Calculated properties

Crystal & Space group & System & Method & Remark & Result \\
\hline
4H-SiC & P63mc & P on C's site next to interstitial H, on the hexagonal site of C, net spin 0 μB at charge +2 and 1 μB at charge +1, in a metastable form at charge +2 & HSE06 & one charge is never the lowest (negative U); the pair isn't bound at some charges; such values missed their lab check & relaxation energy in charge state +2, from the equilibrium geometry of charge state +1 1.70 eV \\
hydrogenated amorphous Si network (H$_{12}$Si$_{108}$) in which 10% of the atoms are H & - & reaction Si-H + H2S → Si-SH + H2 of one molecule with one Si-H bond, avg. over 3 typical bond sites & r2SCAN+rVV10 & barely checked against measurements; a learned potential made the glass; probably about 0.2 eV too low, to judge by coupled cluster on molecules; at some sites it includes the molecule's move from another atom, where it may react more easily & transition-state energy above the molecule's lowest state beside the bond 1.40 eV \\